1. Ni3Ga (Pm-3m): r²SCAN formation energy per atom -0.28 eV/atom
2. Ba3Zn4Si2 (#12): r²SCAN formation energy per atom -0.37 eV/atom
3. V2Pd8Al (C2/m): r²SCAN formation energy per atom -0.38 eV/atom
4. Y4C2SeS (#187): r²SCAN formation energy per atom -1.45 eV/atom
5. Zr3MnN (#63): r²SCAN formation energy per atom -0.85 eV/atom
6. TiCo3H (#221): r²SCAN formation energy per atom -0.15 eV/atom
7. Ag2ZnGa5 (#12): r²SCAN formation energy per atom 0.09 eV/atom
8. Ba2Pd6AlGe (#12): r²SCAN formation energy per atom -0.66 eV/atom
9. Ce2(C3H2O6)3·6H2O (R32): r2SCAN+rVV10 formation energy per atom -1.35 eV/atom
10. HfZr2Sb3 (Cmcm): r²SCAN formation energy per atom -0.76 eV/atom
11. Sc2NpO6 (#136): r²SCAN formation energy per atom -3.50 eV/atom
12. Cs3Na2PuCl9 (#164): r2SCAN+U formation energy per atom -2.18 eV/atom
13. K4CePu3O12 (#12): r2SCAN+U formation energy per atom -2.78 eV/atom
14. BaAg8Al4 (I4/mmm): r²SCAN formation energy per atom -0.14 eV/atom
15. TiTa3B4 (#25): r²SCAN formation energy per atom -0.91 eV/atom
16. FrAu3S2 (#164): r2SCAN+rVV10 formation energy per atom -0.50 eV/atom